compound; space group; case; functional; result
WCrGa8; C2/m; -; PBEsol; "DOS near EF (about ±0.2 eV) 0.375 states/eV per atom; spin polarisation near the Fermi level -11.35 %; largest single-site spin moment (m_max) 1.979 Bohr magnetons"
epsilon-Ag3Sn; -; +0.75% [100] uniaxial strain; revPBE+D3(BJ); DOS near EF (about ±0.2 eV) 0.284 states/eV per atom
Fe3NiB4; Cm; -; PBEsol; "DOS near EF (about ±0.2 eV) 0.653 states/eV per atom; spin polarisation near the Fermi level -30.96 %; largest single-site spin moment (m_max) 1.035 Bohr magnetons"
CoFePt2Ni4; Pmmm; -; LDA; "DOS near EF (about ±0.2 eV) 1.350 states/eV per atom; spin polarisation near the Fermi level -58.71 %; largest single-site spin moment (m_max) 2.705 Bohr magnetons"